Calculated properties

At the RPBE on r2SCAN+rVV10 geometries level, Re adatom on a free-standing GaS monolayer containing a single top-layer S vacancy (remark: not checked against measurements; the top is a crossing of two electronic states; a trap on the path costs more to leave; from below, a trap on the path costs more to leave; the highest hop lies on one face, not in the crossing; leaving the opening costs more) shows a penetration barrier from above, relative to the landing site of 2.93 eV and a bottom-to-top penetration barrier (Eb) from the as-landed adsorbed state of 0.43 eV.
At the rev-vdW-DF2 level, Pb adatom on free-standing 1L 1H-TaS₂ with one top-face S atom exchanged for O (remark: not checked against measurements) shows a penetration barrier from above, relative to the landing site of 5.10 eV and a bottom-to-top penetration barrier (Eb) from the as-landed adsorbed state of 5.06 eV.
At the r2SCAN+rVV10 level, one Cd atom on defect-free freestanding single-layer GaSe (remark: not checked against measurements) shows a penetration barrier through the sheet from the landing site of 2.22 eV.
At the r2SCAN+rVV10 level, Hf adatom on a free-standing 1H-MoTe₂ monolayer containing a single top-layer Te vacancy (remark: not checked against measurements; assumes that the spin changes freely; leaving the opening costs more) shows a penetration barrier from above, relative to the landing site of 2.21 eV and a bottom-to-top penetration barrier (Eb) from the as-landed adsorbed state of 2.19 eV.
According to RPBE-D3(0) on r2SCAN+rVV10 geometries, one H atom on free-standing monolayer 1H-MoS2 with O in place of one S of the upper face (remark: r2SCAN+rVV10 missed the one such barrier measured; the atom probably desorbs more easily than it passes; partly strain, at r2SCAN+rVV10's lattice constant) has a barrier to pass through the sheet from where it lands, from above of 1.38 eV and an activation energy for crossing the sheet upward from its landing site of 0.97 eV.
At the r2SCAN+rVV10 level, atomic boron (one atom) on free-standing pristine ML 1H-WSe₂ (remark: r2SCAN+rVV10 missed the one such barrier measured; bonds of the sheet break open; a lower site may be missing; the top is no saddle, but the path's highest minimum; a trap on the path costs more to leave; only between two bound sites, not for getting free) shows a penetration barrier through the sheet from the landing site of 0.00 eV.
At the RPBE on r2SCAN+rVV10 geometries level, one scandium atom on an unsupported 1H-MoTe₂ monolayer with a pair of tellurium vacancies stacked directly above one another in the two faces (remark: not checked against measurements; a trap on the path costs more to leave; leaving the opening costs more) shows a penetration barrier through the sheet from the landing site of 0.89 eV.
At the rev-vdW-DF2 on r2SCAN+rVV10 geometries level, Sc adatom on a free-standing 1H-WSe₂ monolayer with a nearest-neighbour Se divacancy in the top layer (remark: not checked against measurements) shows a penetration barrier from above, relative to the landing site of 3.27 eV and a bottom-to-top penetration barrier (Eb) from the as-landed adsorbed state of 0.83 eV.
According to RPBE on r2SCAN+rVV10 geometries, one Sc atom on free-standing monolayer 1T-HfS2 with two S vacancies, one in each face and as close as they can be (remark: not checked against measurements) has a penetration barrier through the sheet from the landing site of 1.75 eV.
According to HSE06-D3(BJ) on r2SCAN+rVV10 geometries, one hydrogen atom on free-standing monolayer hexagonal BN with a 21.8° tilt boundary made of pentagons and heptagons, with B–B bonds (the defect, once relaxed, is different on its two sides, one of which is termed upper) (remark: r2SCAN+rVV10 missed the one such barrier measured; the atom probably desorbs more easily than it passes; partly strain, at r2SCAN+rVV10's lattice constant) has a barrier to pass through the sheet from where it lands, from above of 1.69 eV and an activation energy for crossing the sheet upward from its landing site of 1.35 eV.